Calculated properties

| Formula | Symmetry | Case | Functional | Remark | Result |
|---|---|---|---|---|---|
| antimony telluride (Sb2Te3) | - | sheet, two monolayers in the same orientation, tellurium above antimony | PBE+D3(BJ) | - | bilayer binding energy 0.398 J/m2 |
| PtAgCu2 | P4/mmm | - | PBEsol | - | ΔHf -0.05 eV per atom |
| Ni2CoFeB4 | Pmm2 | SL with (m, n) = (2, 2) | LDA | - | ρ 7.568 g/cc; mean nearest-neighbour distance 1.930 Å; a-axis length 2.829 Å; unit-cell edge length b 2.975 Å; lattice parameter c 14.36 Å; average distance from Fe to its 7 nearest neighbors 2.095 Å |
| SnTiS2TeSe | P3m1 | SL with (m, n) = (1, 1) | rev-vdW-DF2 | - | D(E) averaged from about 0.4 eV below to about 0.4 eV above EF 0.214 states/eV per atom |
| ordered RbLiSe0.5S0.5 | P4mm | SL with (m, n) = (1, 1) | GW (G₀W₀@PBE) | - | calculated bandgap energy 4.06 eV |
| molybdenum ditelluride (MoTe2) | - | sheet, 2L, θ = 180°, Te-over-hollow registry | HSE06@PBE | - | calculated smallest valence-to-conduction band gap at the same k-point 1.621 eV |
| ordered Cs0.5Rb0.5O | Pmmn | SL with (m, n) = (3, 3) | PBEsol | - | average distance from Cs to its 6 nearest neighbors 2.948 Å |
| PbTaS2 | P63/mmc | - | PET-MAD-S 1.6 (machine-learned potential) | - | average volume per atom 22.1 Å³ per atom |
| ordered W0.5Mo0.5SeS | P-6m2 | SL with (m, n) = (2, 2) | SCAN | doubtful: it includes the strain energy of another functional's geometry | ΔHf -0.72 eV per atom |
| A15 AuNb3 | - | - | vdW-DF-cx | - | D(E) averaged from about 0.4 eV below to about 0.4 eV above EF 1.195 states/eV per atom |
| ordered Ga0.5Al0.25In0.25As0.5Sb0.5 | Pm | SL with (m, n) = (1, 1) | PET-OMAD-S (machine-learned potential) | - | bulk elastic modulus 54 GPa |
| Cd2Mn2AsPI2 | P3m1 | SL with (m, n) = (1, 1) | PBE | - | ρ 5.847 g/cc; mean nearest-neighbour distance 2.722 Å; a-axis length 3.967 Å; lattice parameter c 14.47 Å; average distance from P to its 3 nearest neighbors 2.430 Å; average distance from As to its 3 nearest neighbors 2.585 Å |
| CuNi | P-3m1 | - | LDA | - | D(E) averaged from about 0.4 eV below to about 0.4 eV above EF 1.010 states/eV per atom; spin polarisation in the vicinity of the Fermi level -53.06 %; maximum spin magnetic moment on a single atom 0.487 μ_B |
| Tl2PbGeTe2 | - | sheet, two monolayers in the same orientation, tellurium above thallium | optB88-vdW | - | D(E) averaged from about 0.2 eV below to about 0.2 eV above EF 0.144 states/eV per atom; bilayer binding energy 0.323 J/m2 |
| In2Al2P2BiSb | Pm | 3 + 3 superlattice | PBE | - | average volume per atom 28.6 Å³ per atom |
| ordered PbCdSeTe0.5S0.5 | Pc | SL with (m, n) = (2, 2) | PET-OMAD-S (machine-learned potential) | - | bulk elastic modulus 45 GPa |
| TiSSe | - | sheet, two layers, turned 180°, Se over S | PBE+D3(BJ) | - | a-axis length 3.421 Å; mean nearest-neighbour distance 2.453 Å; thickness between the outermost atoms 9.330 Å; centre-to-centre interlayer spacing 6.331 Å |
| SnGe3TeSe2S | Pm | 1 + 1 superlattice | LDA | - | average electron effective mass 0.24 m_e |
| ScSbSeTe2 | - | sheet, two monolayers stacked with a 180° twist, tellurium above scandium | vdW-DF2 | doubtful: the smearing may have much effect on the result | calculated smallest valence-to-conduction band gap at the same k-point 0.184 eV |
| PbAl2GeI2 | - | sheet, two monolayers in the same orientation, iodine above lead | PBE+D3(BJ) | - | a-axis length 4.000 Å; mean nearest-neighbour distance 2.828 Å; thickness between the outermost atoms 20.66 Å; centre-to-centre interlayer spacing 12.02 Å |
| ordered PtGe0.5Si0.5 | Pmc21 | - | PBEsol | - | D(E) averaged from about 0.4 eV below to about 0.4 eV above EF 0.257 states/eV per atom |
| bismuth selenide (Bi2Se3) | - | sheet, two monolayers stacked with a 180° twist, selenium above selenium | HSE06 | - | calculated smallest valence-to-conduction band gap at the same k-point 1.302 eV |
| Ni2PtPdCo2Fe2 | R3m | SL with (m, n) = (2, 2) | PBE | - | D(E) averaged from about 0.4 eV below to about 0.4 eV above EF 1.294 states/eV per atom; spin polarisation in the vicinity of the Fermi level -68.73 %; maximum spin magnetic moment on a single atom 2.870 μ_B |
| ordered Hf0.5Zr0.5Br1.5Cl1.5 | P-62m | SL with (m, n) = (2, 2) | PBE+D3(BJ) | - | ΔHf -1.72 eV per atom |